Q: What does DFT-PBEsol give for PdTiGe (P6̄2m) (ε_[0001] = +0.8%, uniaxial)?
A: The electronic density of states near the Fermi level (within about 0.2 eV) is 0.559 states/eV per atom, the E_strain is 0.421 meV atom⁻¹ and the axial stress under uniaxial loading (tensile positive) is 0.891 GPa.

Task: estimate the DFT-r2SCAN result for Mn2FePtPd2 (P4mm) (-1.5% uniaxial strain along [110]) (remark: not the ground state).
Answer: electronic density of states near the Fermi level (within about 0.2 eV) 0.482 states/eV per atom, electron spin polarization in an energy window around E_F -51.40 %, maximum local spin moment 4.116 Bohr magnetons, E_strain 1.312 meV atom⁻¹ and axial stress under uniaxial loading (tensile positive) -1.986 GPa

Q: What does DFT-PBEsol give for NiLi₂Sr (Cmcm)?
A: The electronic density of states near the Fermi level (within about 0.2 eV) is 0.427 states/eV per atom, the modulus of rigidity (Hill average) is 14.81 GPa, the Hill-averaged Young's modulus is 37.53 GPa, the isotropic Poisson ratio (VRH) is 0.267, the longitudinal sound speed in the polycrystalline material is 3.883 km s⁻¹ and the transverse elastic wave velocity in the polycrystal is 2.188 km s⁻¹.

Task: estimate the DFT (LDA) result for Ti₃SSe₃Te₂ (P3m1).
Answer: electronic density of states near the Fermi level (within about 0.2 eV) 0.403 states/eV per atom